Simulation summary

Task: estimate the r2SCAN with HSE06 band edges result for F on C's site in 4H-SiC (P63mc) (on the 2b site with 4 Si neighbours at a mean 1.88 Å) (remark: the host's gap may be too narrow).
Answer: (+/0) donor level above the valence band 2.75 eV and (+/0) donor level below the conduction band 0.39 eV

Q: What does DFT-r2SCAN give for an O atom (bonded to 2 In, 1 Ga and 1 Zn; 3.36 Å from the defect) at interstitial H (charge +1; as a hydroxyl; nearest metals Zn at 2.5 Å, Zn at 2.7 Å, Zn at 2.8 Å, In at 2.9 Å and Ga at 3.6 Å) in amorphous mixed oxide of indium, gallium and zinc in the atomic proportions 4:2:3 (remark: not checked against measurements; a learned potential made the glass; without the cell's charged background, about 0.2 eV higher per unit of positive charge; with the core hole its sign may differ)?
A: The initial-state O 1s binding energy relative to the average for oxygen in the defect-free film is 0.06 eV and the initial-state oxygen 1s core-electron binding energy minus that of the same atom without the defect is 0.07 eV.

Task: estimate the scalar-relativistic ωB97M-V result for an isolated pair of neutral Ti and Ge atoms (lowest electronic state found, relative to the separate atoms) (remark: not checked against measurements).
Answer: interatomic potential at 0.6 Å 659.8 eV, interatomic potential at 0.7 Å 392.6 eV, interatomic potential at 0.8 Å 248.3 eV, interatomic potential at 0.9 Å 159.8 eV, interatomic potential at 1 Å 102.4 eV and interatomic potential at 1.1 Å 65.49 eV

Task: estimate the r2SCAN+rVV10 result for SiH3(NiPr2) on hydroxylated h-La2O3(0001) (10.0 OH/nm²) (adsorbed as the whole molecule, 0.83 per square nanometre) (remark: one of several forms of this termination; the surface is metastable, as it has a lower form).
Answer: distortion energy of the surface on adsorption 0.54 eV, distortion energy of the adsorbate, E_dist,ads 1.33 eV, adsorbate-surface interaction energy relative to the deformed fragments -2.88 eV and adsorption energy contribution from nonlocal vdW correlation -0.59 eV

Task: estimate the DFT-r2SCAN result for an O atom (bonded to 2 In and 2 Zn; 2.78 Å from the defect) at interstitial H (charge -1; as H on metal; nearest metals In at 2.1 Å, In at 2.1 Å, Zn at 2.7 Å, Ga at 2.7 Å and In at 2.7 Å) in amorphous InGaZnO4 (a-InGaZnO4) (remark: such values missed their lab check; a learned potential made the glass; usually not the lowest form at this charge; the sign means little, as η is near 1).
Answer: ¹⁷O C_Q 1.44 MHz and EFG tensor asymmetry 0.98

Task: estimate the harmonic transition-state theory on optB88-vdW//rev-vdW-DF2 result for BH2OC(CH3)(CHC(CH3)(O))* → acac* + BH2* on Ru(10-11) (acac: acetylacetonate) (remark: the same calculation in rev-vdW-DF2 missed its lab check on barriers).
Answer: log₁₀ of the forward rate constant kf (s⁻¹) at 200 °C 4.2, log₁₀ of the forward rate constant kf (s⁻¹) at 300 °C 5.7, log₁₀ of the forward rate constant kf (s⁻¹) at 400 °C 6.7, common logarithm of the rate constant of the back reaction in s⁻¹ per site, at 300 °C and unit coverages 3.7 and log10 of the reaction probability per incident gas molecule at 300 °C 0.0

Task: estimate the r2SCAN molecular dynamics result for the recoil ejection of SiF from the surface of (2×1)-reconstructed silicon (100) surface with one fluorine atom bonded to each dimer atom (kick 25° from the outward normal at a random open azimuth to the group SiF as a whole, which has 3 Si-Si bonds to the surface and whose Si lies 1.51 Å below the highest atom, 1.18 nm² cell at 0 K, one trajectory after a recoil of 8.762 eV).
Answer: magnetic moment enclosed by the atom-centred spheres of the SiF at a simulation time of 125.2 fs 0.15 μ_B, magnetic moment enclosed by the atom-centred spheres of the SiF at a simulation time of 159.79 fs 0.23 μ_B and magnetic moment enclosed by the atom-centred spheres of the SiF at a simulation time of 199.02 fs 0.26 μ_B

Task: estimate the r2SCAN+rVV10 result for a polar o-phase (Pca21) HfO2 (011) film with 8 layers of metal ions and vacuum on both sides (polar axis: c, surface substitution: one O by 2 F, substitutions per face: 1, cell area: 37 Å²) (remark: not checked against measurements; includes the effect of the field from its faces' net charge; it may have no barrier to the lower form; only metastable).
Answer: slab excess energy over the bulk crystal and isolated HF and H2O at 0 K, divided by the combined area of both faces 0.817 J m-2, E − E_ref (ref.: bulk monoclinic P21/c with isolated HF and H2O at 0 K) 281.6 meV per cation and excess energy over the most stable geometry identified for the same slab 14 meV per cation

Task: estimate the DFT-r2SCAN result for Si:As (Fd-3m, [As] = 2.3×10²⁰ cm⁻³, 0.463% of Si sites) (periodic neutral impurities, r2SCAN lattice of the undoped host, spin-orbit coupling neglected) (remark: not checked against measurements).
Answer: dopant-induced VB edge shift (host-core reference) -0.015 eV, unfolded weight at the valence band edge Ev 99 %, As share of the VB edge 0.4 %, host-core-aligned shift of the conduction band minimum (CBM) with doping -0.025 eV, spectral weight PKm(k) of the conduction band edge state 98 % and As share of the CB edge 1.4 %

Task: estimate the r2SCAN + spin-orbit coupling result for AgAlLi2 (F-43m, no. 216) (at the r2SCAN equilibrium geometry).
Answer: ⟨vF⟩ 11.0 ×10⁵ m/s

Q: What does ωB97M-V//ωB97X-D3(BJ) give for the process e⁻ + SiCl3(NCO) → SiCl3 + NCO⁻ (dissociative attachment, gas phase) (remark: not checked against measurements)?
A: The reaction threshold energy from thermochemistry at 0 K is 1.63 eV.

Q: What does rev-vdW-DF2 give for substitutional In at a site 1.8 Å below the Cu(100) surface?
A: The Δz of In from the topmost clean-surface atoms (positive outward) is -1.65 Å, the off-site displacement of In is 0.10 Å, the nearest-neighbor In–Cu distance is 2.61 Å, the Bader charge of the indium atom is 0.40 e and the maximal displacement magnitude among host atoms is 0.20 Å.